Relaxed structures from a DFT study of TiCl adsorbed on Si/Ti-terminated Ti5Si3(0001)

They can include metastable forms and reference structures, such as a clean host or a free molecule. Learned potentials proposed many of the starting structures, and made any amorphous part.

A slab (ClSi36Ti55, net moment 4.9 μB), relaxed in rev-vdW-DF2 with the first 48 atoms held:
92
Lattice="12.894 0 0 -6.447 11.1665 0 0 0 25" pbc="T T F"
Si 6.447 0.807 6
Si 2.525 1.458 6
Si 10.369 1.458 6
Ti 0 1.858 6
Ti 4.838 2.793 6
Ti 8.056 2.793 6
Si 0 4.529 6
Si 3.922 5.18 6
Si 8.972 5.18 6
Ti 6.447 5.58 6
Ti -1.609 6.515 6
Ti 1.609 6.515 6
Si 6.447 8.251 6
Si -2.525 8.902 6
Si 2.525 8.902 6
Ti 0 9.303 6
Ti -4.838 10.237 6
Ti 4.838 10.237 6
Ti 4.298 0 7.276
Ti 8.596 0 7.276
Ti -2.149 3.722 7.276
Ti 2.149 3.722 7.276
Ti -4.298 7.444 7.276
Ti 4.298 7.444 7.276
Ti 1.609 0.929 8.552
Ti 11.285 0.929 8.552
Ti 6.447 1.864 8.552
Si 3.922 2.264 8.552
Si 8.972 2.264 8.552
Si 0 2.915 8.552
Ti 4.838 4.651 8.552
Ti 8.056 4.651 8.552
Ti 0 5.586 8.552
Si -2.525 5.987 8.552
Si 2.525 5.987 8.552
Si 6.447 6.637 8.552
Ti -1.609 8.373 8.552
Ti 1.609 8.373 8.552
Ti 6.447 9.308 8.552
Si -3.922 9.709 8.552
Si 3.922 9.709 8.552
Si 0 10.36 8.552
Ti 4.298 0 9.829
Ti 8.596 0 9.829
Ti -2.149 3.722 9.829
Ti 2.149 3.722 9.829
Ti -4.298 7.444 9.829
Ti 4.298 7.444 9.829
Si 6.445 0.776 11.103
Si 2.543 1.444 11.056
Si 10.338 1.47 11.092
Ti -0.005 1.823 11.071
Ti 4.843 2.8 11.122
Ti 8.029 2.809 11.084
Si 3.9 5.207 11.09
Si 9.007 5.197 11.099
Ti 6.452 5.544 11.081
Ti -1.587 6.548 11.076
Ti 1.582 6.533 11.079
Si 6.448 8.211 11.091
Si -2.559 8.93 11.103
Si 2.554 8.92 11.09
Ti -0.001 9.28 11.068
Ti -4.872 10.239 11.076
Ti 4.866 10.249 11.083
Si -0.018 4.508 11.151
Ti 2.156 3.687 12.392
Ti 4.285 0.034 12.548
Ti 10.73 3.705 12.536
Ti 8.596 7.441 12.539
Ti 4.316 7.459 12.529
Ti 2.156 11.164 12.542
Ti 1.565 8.356 13.442
Ti 1.64 0.935 13.461
Ti 11.268 0.91 13.466
Ti 6.449 1.872 13.476
Ti 4.832 4.645 13.477
Ti 8.07 4.65 13.477
Ti -1.599 8.363 13.464
Ti 6.445 9.287 13.471
Si 0.002 2.845 13.615
Si 2.54 5.977 13.6
Si 8.938 2.272 13.687
Ti 0.01 5.522 13.7
Si -2.499 5.992 13.661
Si 6.448 6.6 13.674
Si -3.943 9.721 13.657
Si 3.943 9.713 13.68
Si -0.007 10.337 13.65
Si 3.926 2.285 13.806
Ti 2.055 3.794 14.93
Cl 0.368 5.025 16.131

A slab (ClSi36Ti55, net moment 5.3 μB), relaxed in rev-vdW-DF2 with the first 48 atoms held:
92
Lattice="12.894 0 0 -6.447 11.1665 0 0 0 25" pbc="T T F"
Si 6.447 0.807 6
Si 2.525 1.458 6
Si 10.369 1.458 6
Ti 0 1.858 6
Ti 4.838 2.793 6
Ti 8.056 2.793 6
Si 0 4.529 6
Si 3.922 5.18 6
Si 8.972 5.18 6
Ti 6.447 5.58 6
Ti -1.609 6.515 6
Ti 1.609 6.515 6
Si 6.447 8.251 6
Si -2.525 8.902 6
Si 2.525 8.902 6
Ti 0 9.303 6
Ti -4.838 10.237 6
Ti 4.838 10.237 6
Ti 4.298 0 7.276
Ti 8.596 0 7.276
Ti -2.149 3.722 7.276
Ti 2.149 3.722 7.276
Ti -4.298 7.444 7.276
Ti 4.298 7.444 7.276
Ti 1.609 0.929 8.552
Ti 11.285 0.929 8.552
Ti 6.447 1.864 8.552
Si 3.922 2.264 8.552
Si 8.972 2.264 8.552
Si 0 2.915 8.552
Ti 4.838 4.651 8.552
Ti 8.056 4.651 8.552
Ti 0 5.586 8.552
Si -2.525 5.987 8.552
Si 2.525 5.987 8.552
Si 6.447 6.637 8.552
Ti -1.609 8.373 8.552
Ti 1.609 8.373 8.552
Ti 6.447 9.308 8.552
Si -3.922 9.709 8.552
Si 3.922 9.709 8.552
Si 0 10.36 8.552
Ti 4.298 0 9.829
Ti 8.596 0 9.829
Ti -2.149 3.722 9.829
Ti 2.149 3.722 9.829
Ti -4.298 7.444 9.829
Ti 4.298 7.444 9.829
Si 6.453 0.762 11.102
Si 2.561 1.485 11.102
Si 10.339 1.474 11.101
Ti 0.002 1.827 11.081
Ti 4.878 2.798 11.079
Ti 8.028 2.807 11.079
Si 0.001 4.496 11.101
Si 3.904 5.173 11.076
Si 9 5.197 11.101
Ti 6.449 5.57 11.111
Ti -1.583 6.533 11.081
Ti 1.599 6.519 11.11
Si 6.462 8.24 11.076
Si -2.568 8.92 11.102
Si 2.527 8.921 11.076
Ti -0.016 9.265 11.08
Ti 4.845 10.244 11.111
Ti -4.863 10.271 11.079
Ti 4.298 7.445 12.365
Ti 4.299 0 12.54
Ti -2.148 3.723 12.543
Ti 2.152 3.743 12.545
Ti 8.577 7.437 12.544
Ti 2.165 11.153 12.544
Ti 1.624 0.941 13.478
Ti 11.299 0.931 13.473
Ti 6.451 1.847 13.477
Ti 8.052 4.638 13.473
Ti 4.809 4.674 13.484
Ti -0.008 5.597 13.473
Ti -1.625 8.38 13.477
Ti 1.642 8.386 13.484
Ti 6.442 9.273 13.484
Si 3.948 2.285 13.66
Si 8.949 2.274 13.665
Si 0.004 2.89 13.668
Si -2.505 6.003 13.668
Si 2.519 6.012 13.741
Si 6.429 6.619 13.743
Si -3.952 9.721 13.659
Si 3.948 9.702 13.743
Si 0.005 10.328 13.661
Ti 4.297 7.444 15.014
Cl 4.293 7.445 17.244
